DFT-r2SCAN predicts that a Ga atom (bonded to 4 O; to 5 O without the defect; 3.73 Å from the defect) at an O vacancy (charge 0; the missing O was bonded to 3 In and 1 Zn; nearest metals In at 1.9 Å, In at 2.0 Å, In at 2.4 Å, Zn at 2.7 Å and Ga at 3.6 Å) in amorphous InGaZnO_x (In/Ga/Zn molar ratio 4/1/1) (remark: such values missed their lab check; a learned potential made the glass; it may ionize in a larger cell) has a NQCC C_Q for Ga-71 of -21.3 MHz and an electric-field-gradient (EFG) asymmetry η of 0.50.
DFT-r2SCAN predicts that an Al–F defect pair (Al(Ga)–F(O)) in IGZO (P2/m) (Ga and Zn ordered in rows, charge +1, on the O site with 1 Ga at 1.94 Å and 3 In at 2.21 to 2.23 Å, atom: F with 1 Al at 2.04 Å and 3 In at 2.39 to 2.43 Å, part of the defect) has a ground-state Bader charge of F of -0.86 e.
r2SCAN + SOC gives K2Mg5Sn3 (I4/mmm) (r2SCAN structure) an areal ballistic conductance for transport normal to the (001) plane of 0.0167 ×10¹⁵ S/m², an areal ballistic conductance for transport normal to the (100) plane of 0.0825 ×10¹⁵ S/m², an areal ballistic conductance for transport normal to the (110) plane of 0.0855 ×10¹⁵ S/m², an areal ballistic conductance for transport normal to the (101) plane of 0.0809 ×10¹⁵ S/m² and an areal ballistic conductance for transport normal to the (111) plane of 0.0846 ×10¹⁵ S/m².
transition-state theory on optB88-vdW//r2SCAN+rVV10 gives the reaction aniline → C6H6N* + H* (by C-H scission) on bare WC(0001), ending in W (supercell area 0.88 nm², p_gas = 10 Pa) (remark: r2SCAN+rVV10 missed its lab check on sticking probabilities; assumes that the H is carried off; with estimated vibrations) a log10 of the net turnover frequency in s⁻¹ at 150 °C, neglecting competing reactions of -0.4, a log10 of the net turnover frequency in s⁻¹ at 250 °C, neglecting competing reactions of 2.2, a log10 of the net turnover frequency in s⁻¹ at 350 °C, neglecting competing reactions of 3.9 and a log10 of the net turnover frequency in s⁻¹ at 450 °C, neglecting competing reactions of 4.3.
PBEsol ΔSCF on r2SCAN+rVV10 geometries gives an S atom (in CH3O3S; bonded to 3 O and C) of reacted MeSO3H (split into CH3O3S (on Al) and H (on O)) on amorphous Al2O3 with 7.2 OH groups/nm² (coverage 0.90 × 10¹⁴ cm⁻²) (remark: its lab check passed, but had no case like this; one small patch, and a learned potential made the glass; the surface is metastable, as it has a lower form; other products may be lower) an EB(S 2p3/2) (adsorbate-free surface E_vac = 0, calibrated to one experimental line) of 173.60 eV.
r2SCAN + defect scattering theory gives substitutional Ti (Ti(W)) in tungsten (Im-3m) (remark: spin-orbit coupling would change it) a residual resistivity per atomic percent in the dilute limit of 1.27 μΩ cm per at.%.
HSE06 on r2SCAN geometries predicts that an H atom (neighbours Zn at 1.66 Å (which has 3 O), Zn at 1.77 Å (3 O); nearest O at 2.65 and 2.78 Å) at an O vacancy holding two H (charge 0; as two H on metals; the missing O was bonded to 4 Zn; nearest metals Zn at 1.9 Å, Zn at 2.0 Å, Zn at 2.1 Å, Zn at 2.1 Å and Zn at 3.7 Å) in amorphous In-Ga-Zn oxide (In:Ga:Zn = 1:1:4) (remark: such values missed their lab check, which had only other elements; a learned potential made the glass; includes a lasting rearrangement of the glass) has a ²H quadrupole coupling constant C_Q of 0.053 MHz and an electric-field-gradient (EFG) asymmetry η of 0.47.
ωB97M-V//ωB97X-D3(BJ) gives gaseous ZrF(NH2) (name: amidofluorozirconium) (remark: not checked against measurements; a ground state's spin is unsure) an IE_v of 6.56 eV, a first adiabatic ionization energy of 6.41 eV, a vertical electron affinity of 0.75 eV and an adiabatic electron affinity (AEA) of 0.83 eV.